According to PBEsol, a (100) slab of MgGa2GeN4 (#121) (6.9 Å thin film) has a surface energy of 3.12 J/m².

At the r²SCAN level, a (001) slab of FeCr2S4 (#12) (10.2 Å thin film) (remark: doubtful) shows a density of states within about 0.2 eV of the Fermi energy of 0.398 states/eV per atom and a near-EF spin polarization of 77.16 %.

According to r²SCAN, ordered LaP0.8As0.2 (#71) (remark: doubtful: the gap is so narrow that the bands may be crossed or inverted) has a calculated electronic band gap of 0.09 eV.

At the r²SCAN level, a (0001) slab of Ti4Ir2Co (#166) (13.8 Å thin film) shows a mean nearest-neighbour distance of 2.562 Å, a film thickness measured between the outermost atomic centers of 12.03 Å and a shortest interatomic contact of 2.503 Å.

According to r²SCAN, a (100) slab of RhCu2In (#119) (7.8 Å thin film) has a surface energy of 1.56 J/m².

According to MVS, ordered Mg6ZnIn1.5Ga0.5 (#174) has a density of states within about 0.4 eV of the Fermi energy of 0.316 states/eV per atom.

According to r²SCAN+SOC, a neutral He interstitial in Ca3MgIn12 (P4/mmm) (32-atom cell) has a density of states within about 0.4 eV of the Fermi energy of 0.415 states/eV per atom.

According to r²SCAN+rVV10, N substituting for O (next to 1 Fe) in K2NaFeO3 (Cmme) (1 in 12) has a total spin magnetic moment of the cell of 1 μB and a largest single-site spin moment (m_max) of 3.652 μB.